Ba2HfZrF12 [C222, #21], (100) biaxial strain, ε = +1%
functional: r2SCAN
energy relative to the unstrained cell: 1.154 meV/atom
mean in-plane stress, positive in tension: 1.800 GPa

MgTiAg4 [Cmmm, #65], +0.75% uniaxial deformation along [100]
functional: EAM (force field)
energy relative to the unstrained cell: 0.201 meV/atom
uniaxial stress, positive in tension: 0.482 GPa

Pd4AuIn [C2/m, #12], (001) biaxial strain, ε = -1.6%
functional: PET-OMAD-S (machine-learned potential)
energy relative to the unstrained cell: 5.280 meV/atom
mean in-plane stress, positive in tension: -3.355 GPa

TaMnCoAl [F-43m], +2.4% biaxial strain in the (110) plane, other dimensions held
functional: r2SCAN
energy relative to the unstrained cell: 23.86 meV/atom
mean in-plane stress, positive in tension: 11.72 GPa